GFN1-xTB (tight binding) run on rhombohedral Al4 As2 In1 P3 in R3m, rhombohedral finished: GH = 27.26 GPa, aggregate Young's modulus Y (VRH) = 72.00 GPa, C11 = 109.0 GPa, C12 = 49.34 GPa, C13 = 41.03 GPa, C33 = 122.1 GPa
DFT (PBEsol) run on trigonal As2 La3 P1 in P-3m1, trigonal finished: volume = 27.9 Å³/atom
DFT (PBEsol) run on tetragonal As2 Si1 Sr1 in I-42d, tetragonal (remark: doubtful) finished: static εr = 19.1
DFT (PBEsol) run on CaIrO3-type MgGeO3 finished: Debye temperature derived from elastic moduli = 583.7 K
HSE06 hybrid DFT run on monoclinic Ba1 Lu1 P2 Pd2 in C2/m, monoclinic finished: volume = 21.0 Å³/atom
DFT (PBEsol) run on orthorhombic As1 Ga2 In2 Sb3 in Pmm2, orthorhombic finished: GH = 25.59 GPa, aggregate Young's modulus Y (VRH) = 65.49 GPa, Poisson's ratio νH in the Hill approximation = 0.280, Vickers hardness predicted by an empirical model = 3.864 GPa, isotropic aggregate VP = 3.859 km/s, isotropic aggregate VS = 2.135 km/s
RS-DDH run on tetragonal Cl4 K2 Te1 in I4/mmm, tetragonal finished: computed lowest direct band-gap energy E_dir = 4.530 eV
DFT (PBEsol) run on tetragonal C3 Si2 in I-4m2, tetragonal, at 2.5 GPa (remark: without LO-TO splitting) finished: highest Γ-point phonon frequency = 1017 cm^-1
BEEF-vdW run on monoclinic In1 Lu1 Se2 in Cm, monoclinic (remark: doubtful) finished: average electron effective mass = 0.47 mₑ
HSE06+D3(BJ) run on monoclinic Bi2 Ga1 In1 S2 in Cm, monoclinic finished: incompressibility = 26 GPa
r2SCAN meta-GGA run on CaAsO2Cl in P21/m finished: min. optical phonon freq. at Γ (imag. as negative) = -244.0 cm^-1, mean electronic dielectric constant ε∞ = 3.498, long-wavelength refractive index n∞ averaged over polarisation directions = 1.870
Stillinger-Weber (force field) run on Cd3ZnS4 in P-4m2 finished: volume = 23.4 Å³/atom